- MgZnRhO4 [Imma], Fe(Rh) defect, substitution level 1/4: PBEsol average DOS within approximately ±0.4 eV of the Fermi level 0.516 states/eV per atom, degree of spin polarisation around EF -31.60 %, net spin magnetic moment per cell 4.164 μB, max. atomic spin moment ms 1.827 μB
- FeGe2 [I4/mcm], Os(Fe) defect, substitution level 1/8: LDA average DOS within approximately ±0.4 eV of the Fermi level 0.603 states/eV per atom, degree of spin polarisation around EF -31.91 %, net spin magnetic moment per cell 7.648 μB, max. atomic spin moment ms 1.251 μB
- HfCrPt6 [P4/mmm], neutral Cr vacancy, 32-atom cell: HSE06 average DOS within approximately ±0.4 eV of the Fermi level 0.581 states/eV per atom, degree of spin polarisation around EF 9.78 %, net spin magnetic moment per cell 10.54 μB, max. atomic spin moment ms 3.523 μB
- Pd3Au7 [C2/m], Pt(Au) defect (site 3 of 4), 7.14% Pt-doped: HSE06 average DOS within approximately ±0.4 eV of the Fermi level 0.259 states/eV per atom
- Fe6Co2PdNi3 [P2/m]: r²SCAN average DOS within approximately ±0.4 eV of the Fermi level 0.750 states/eV per atom, degree of spin polarisation around EF -64.41 %, max. atomic spin moment ms 2.904 μB
- Pt2Se3S [P-3m1]: r2SCAN+rVV10 average DOS within approximately ±0.4 eV of the Fermi level 0.152 states/eV per atom
- Sc2Cu2Si3 [P21/m], neutral Cu-on-Sc antisite (9-fold site), 28-atom cell: HSE12s average DOS within approximately ±0.4 eV of the Fermi level 0.190 states/eV per atom
- Hf4ZrSe5Te5 [P3m1], neutral V(Se) defect (site 3 of 5), cell size N_atoms = 45: optB86b-vdW average DOS within approximately ±0.4 eV of the Fermi level 0.342 states/eV per atom